Calculated properties

## amorphous SiO2 with 4.1×10¹⁴ OH/cm², reaction O-[C5H15N2Si]* + HfCl4 → O-HfCl3* + [C5H15N2Si]Cl at a full inhibitor layer of tris(dimethylamino)(methyl)silane (bound by SiMe(NMe2)3 + H* → SiC5H15N2* + C2H7N; 1.4 per nm²), less one molecule per cell,, cell footprint 1.45 nm², gas pressure set to 10 Pa
transition-state theory on ωB97M-V//r²SCAN+rVV10 results
remark: not checked against measurements; one patch of a glass that a learned potential made; the slab has a lower form; with estimated vibrations
log10 of the rate constant from the adsorbed state in s⁻¹ at 250 °C: -4.7